First-principles data

Sc4IrCu3 in I4/mmm, I4/mmm order with 50% unlike pairs by r2SCAN meta-GGA → density ρ 6.932 g/cm3, avg. NN distance rNN 2.788 Å, a-axis lattice constant 4.555 Å, lattice parameter c 25.99 Å
Np2Se5 in P4_2/nmc, no. 137 by GGA-PBEsol (remark: doubtful: the k-mesh, or the interpolation on it, may be too coarse) → magnetic moment 0.90 μB/atom
AgCu2Cl4 in P-42m, no. 111 by PET-MAD-S 1.6 (machine-learned potential) → lowest zone-center optical phonon frequency (negative if imaginary) 31.92 cm-1
Na2Sb2SeS3 in C2/m, no. 12 by MS-B86bl → calculated VBM–CBM gap 1.08 eV
rhombohedral LaCrO3, +3% (10-10) biaxial strain, out-of-plane dimension fixed by mBJ (remark: doubtful) → CBM effective mass 1.20 mₑ
Sc2Ti2PSb in I4mm by GGA-PBEsol → density of electronic states g(E) within roughly 0.2 eV on either side of the Fermi level 1.010 states/eV per atom
Ti2MoRh in P4/mmm, no. 123, ordering with P4/mmm symmetry, 33% of pairs unlike by RPA@r2SCAN → configurational energy (Fm-3m ordering taken as zero) -3.611 meV atom⁻¹
Mg5B3O9F in Cm, no. 8 by r2SCAN meta-GGA → formation energy -2.97 eV/atom